Fr2PdH6 in Fm-3m (at 3 GPa) was studied in r2SCAN, where its V/N equals 18.3 A^3/atom.
Within r2SCAN, BaMg2SbBi in P3m1 (remark: without LO-TO splitting) is found to have a top zone-centre optical mode of 239 1/cm.